rhombohedral Ti₃C (#167) by DFT (r2SCAN) => ρ 4.491 g/cm³, average nearest-neighbor distance 2.110 angstrom, cell parameter a 5.209 angstrom, c-axis lattice parameter 14.69 angstrom, mean C-site bond distance (CN = 6) 2.110 angstrom
TiTa2Pt (Ama2) by DFT (r2SCAN) => ρ 15.03 g/cm³, average nearest-neighbor distance 2.624 angstrom, cell parameter a 5.148 angstrom, lattice parameter b 7.214 angstrom, c-axis lattice parameter 7.199 angstrom, mean Ta-site bond distance (CN = 14) 2.972 angstrom
tetragonal AlCu₂Nb (#99) by DFT (r2SCAN) => ρ 7.373 g/cm³, average nearest-neighbor distance 2.567 angstrom, cell parameter a 2.824 angstrom, c-axis lattice parameter 6.975 angstrom, mean Nb-site bond distance (CN = 12) 2.808 angstrom
V3NbN4 (Pmm2) by DFT (PBEsol) => ρ 6.986 g/cm³, average nearest-neighbor distance 2.061 angstrom, cell parameter a 2.780 angstrom, lattice parameter b 5.370 angstrom, c-axis lattice parameter 4.804 angstrom, mean V-site bond distance (CN = 6) 2.075 angstrom
hexagonal LaKO₂ (#194) by DFT (r2SCAN) => ρ 4.670 g/cm³, average nearest-neighbor distance 2.563 angstrom, cell parameter a 3.706 angstrom, c-axis lattice parameter 12.55 angstrom, mean La-site bond distance (CN = 6) 2.457 angstrom; vs experiment: LaKO2 (α-NaFeO2 type, R-3m): density = 4.68 g/cm³ (powder, directly measured, not X-ray density)
orthorhombic PbSrBrCl₃ (#25) by DFT (r2SCAN) => ρ 4.458 g/cm³, average nearest-neighbor distance 3.027 angstrom, cell parameter a 5.005 angstrom, lattice parameter b 5.035 angstrom, c-axis lattice parameter 7.109 angstrom, average distance from Cl to its 4 nearest neighbors 3.066 angstrom
tetragonal ordered Ba₀.₅Sr₀.₅GaGe (#99) by DFT (r2SCAN) => ρ 5.128 g/cm³, average nearest-neighbor distance 2.922 angstrom, cell parameter a 4.734 angstrom, c-axis lattice parameter 7.365 angstrom, mean Ge-site bond distance (CN = 4) 2.756 angstrom
tetragonal CuNi₂Zr (#123) by DFT (r2SCAN) => ρ 8.315 g/cm³, average nearest-neighbor distance 2.523 angstrom, cell parameter a 3.192 angstrom, c-axis lattice parameter 5.335 angstrom, mean Zr-site bond distance (CN = 10) 2.680 angstrom
monoclinic ordered Cd₀.₄Hg₀.₄Zn₀.₂S₀.₂Te₀.₈ (#8) by DFT (r2SCAN) => ρ 6.454 g/cm³, average nearest-neighbor distance 2.651 angstrom, cell parameter a 14.82 angstrom, lattice parameter b 4.491 angstrom, c-axis lattice parameter 10.95 angstrom, β angle of the conventional unit cell 119.4 °
Al2WMo (P4mm) by DFT (r2SCAN) => ρ 9.064 g/cm³, average nearest-neighbor distance 2.689 angstrom, cell parameter a 3.231 angstrom, c-axis lattice parameter 5.856 angstrom, mean Al-site bond distance (CN = 14) 2.900 angstrom
monoclinic AsH (#11) by rev-vdW-DF2 => ρ 3.708 g/cm³, lattice parameter b 3.797 angstrom, c-axis lattice parameter 4.334 angstrom, β angle of the conventional unit cell 101.8 °, average distance from the As site to its first coordination shell 1.538 angstrom
monoclinic ScHg₂AgSe₃S (#8) by DFT (r2SCAN) => ρ 6.190 g/cm³, average nearest-neighbor distance 2.544 angstrom, cell parameter a 8.585 angstrom, lattice parameter b 8.537 angstrom, c-axis lattice parameter 7.379 angstrom, β angle of the conventional unit cell 125.3 °